DFT results

Within r2SCAN+rVV10, from the Fermi surface, α-MoSi2 [I4/mmm] is found to have a mean plasma energy ħω_p of 2.34 eV.

Sr₃Si₉B₃₆C [R3m, rhombohedral] was studied in r2SCAN, where its max. k_t² equals 0.0 %, its piezoelectric charge coefficient d_33 along the direction of its maximum equals 0.1 pC/N, its e_33,max equals 0.02 C m⁻², its maximum effective transverse piezoelectric coefficient e31,f equals 0.01 C m⁻², its maximum longitudinal piezoelectric voltage coefficient equals 0.6 mV m/N and its max. harvester FoM e31,f²/ε equals 0.0 GPa.